Simulation summary

Compound & Symmetry & Theory & Result \\
\hline
trigonal KLiIBr & #156 & r2SCAN+rVV10 & electron density of states mass 0.38 m_e; effective density of conduction states at 300 K 5.8e+18 per cm³; distance to the next conduction band 1.30 eV; hole mass 2.9 m_e; hole density of states mass 4.8 m_e; effective density of valence states at 300 K 2.7e+20 per cm³ \\
LiCa2PuO6 & P21/c & HSE06 & theoretical least direct gap 3.33 eV \\
cubic Ca$_{4}$MgZn & #216 & r²SCAN & bulk modulus 25 GPa \\
tetragonal Sc$_{3}$Au$_{2}$In & #123 & r²SCAN & permittivity at 633 nm (ε1) -0.80; permittivity at 633 nm (ε2) 14 \\